DFT results

r2SCAN run on CrPt2Cd (#123), under uniaxial strain of +1.2% in the [110] direction finished: unit cell dimension a = 2.860 Å, c lattice constant = 7.699 Å, mass per unit volume = 14.62 g/cm3, average nearest-neighbor distance = 2.718 Å, minimum first-shell distance around Pt = 2.670 Å, longest Pt–neighbour distance in the first coordination sphere = 2.918 Å
r2SCAN run on La8As4Sb3P (#139), under uniaxial strain of +1.5% in the [001] direction finished: unit cell dimension a = 8.923 Å, c lattice constant = 12.84 Å, mass per unit volume = 5.871 g/cm3, average nearest-neighbor distance = 3.130 Å, minimum first-shell distance around P = 3.065 Å, longest P–neighbour distance in the first coordination sphere = 3.137 Å
r2SCAN run on Mn2SnSe4 (I-42m) finished: electron band mass = 0.80 m_e
B3LYP run on Mg6MnO8 (#225) finished: computed band gap = 4.81 eV
r2SCAN run on Ni5CuSb2 (R3m), R3m order with 25% unlike pairs finished: computed band gap = 0.00 eV
MACE-MPA-0 (machine-learned potential) run on Ge2Si11C (#44) finished: mean atomic volume = 19.2 Å^3/atom
MACE-MPA-0+D3(BJ) (machine-learned potential) run on Cs2NpBr6 (#225) finished: mean atomic volume = 37.9 Å^3/atom
OFR2 run on Zr3Ru2Pt (P4/mmm) (remark: doubtful: it includes the strain energy of another functional's geometry) finished: heat of formation = -0.73 eV per atom
SCAN run on sodium orthotantalate (#121) (remark: doubtful: it includes the strain energy of another functional's geometry) finished: heat of formation = -2.48 eV per atom
LDA run on Fe3GaIn2 (#123) (remark: doubtful: it relaxed to a cell whose proportions differ from the given one's by over 8%; without LO-TO splitting) finished: highest Γ-point phonon frequency = 257 1/cm
HSE06 run on BaCaTi2O6 (Pmm2), +2.4% biaxial strain in the (100) plane finished: computed smallest valence-to-conduction band gap at the same k-point = 4.392 eV
LDA run on LiBSe2 (#122), under uniaxial strain of -1% in the [001] direction finished: electron band mass = 0.39 m_e
HSE06+D3 run on C3H9ClSi (#11), under an applied pressure of 4 GPa finished: electron band mass = 1.08 m_e
r2SCAN run on CHN (#107), under an applied pressure of 4 GPa finished: computed smallest valence-to-conduction band gap at the same k-point = 6.452 eV
SevenNet-0 (machine-learned potential) run on Au2HgSiSTe3 (#8) finished: K0 = 21 GPa
BEEF-vdW run on Ag2Bi2ZrO4Se2 (#139), +1.5% (001) biaxial strain (remark: doubtful) finished: hole conductivity effective mass (directional harmonic mean) = 0.967 m_e
r2SCAN run on Cd3HgTe4 (#7) finished: mean atomic volume = 35.3 Å^3/atom
PBEsol run on ZrIr2Pt (#123) finished: lowest zone-centre optic mode frequency (negative when imaginary) = 132.4 1/cm
PBEsol run on La4SnPbO10 (#10), under uniaxial strain of +1.5% in the [010] direction finished: mean atomic volume = 13.7 Å^3/atom
BEEF-vdW run on Sr3CaAg8 (C2), at 1 GPa finished: near-Fermi-level density of states (DOS, window half-width ≈ 0.4 eV) = 0.393 states/eV per atom
PBEsol run on GdY2Ag3In3 (#38), +1% (001) biaxial strain finished: unit cell dimension a = 4.049 Å, lattice parameter b = 13.40 Å, c lattice constant = 7.591 Å, mass per unit volume = 8.092 g/cm3, average nearest-neighbor distance = 2.919 Å, minimum first-shell distance around In = 2.810 Å
BEEF-vdW run on Mo2Al2C (P63/mmc) finished: near-Fermi-level density of states (DOS, window half-width ≈ 0.2 eV) = 0.401 states/eV per atom
r2SCAN run on BaGe7P12 (#148), -1% (0001) biaxial strain finished: computed smallest valence-to-conduction band gap at the same k-point = 1.423 eV
r2SCAN run on Cu6MoO8 (#200) finished: near-Fermi-level density of states (DOS, window half-width ≈ 0.4 eV) = 0.734 states/eV per atom
optB88-vdW run on MoPtGa (#65), constrained to the MoPtAl lattice finished: near-Fermi-level density of states (DOS, window half-width ≈ 0.2 eV) = 0.540 states/eV per atom
HSE06 run on Rb2Se5 (#12), constrained to the K2Se5 lattice finished: computed band gap = 1.67 eV
r2SCAN run on Hf2Ti2Mn3Ir (#47) (remark: doubtful) finished: magnetic moment per atom = 0.18 μB/atom
PBEsol run on In2Sc3Ga2As7 (#107) finished: mean atomic volume = 20.6 Å^3/atom
r2SCAN+D3(BJ) run on Sn4Ta4TeSe3 (#107), -1% (001) biaxial strain finished: unit cell dimension a = 5.292 Å, c lattice constant = 19.44 Å, mass per unit volume = 9.537 g/cm3, average nearest-neighbor distance = 2.788 Å, minimum first-shell distance around Ta = 2.710 Å, longest Ta–neighbour distance in the first coordination sphere = 3.186 Å
SCAN+rVV10 run on BiAsS4 (#82) (remark: doubtful: it relaxed to a cell whose proportions differ from the given one's by over 8%) finished: electron band mass = 0.62 m_e
vdW-DF-cx run on IrPd5Si3 (#119) finished: near-Fermi-level density of states (DOS, window half-width ≈ 0.2 eV) = 0.335 states/eV per atom
PBEsol run on LaPtGa3 (#107), constrained to the LaNiGa3 lattice finished: near-Fermi-level density of states (DOS, window half-width ≈ 0.2 eV) = 0.449 states/eV per atom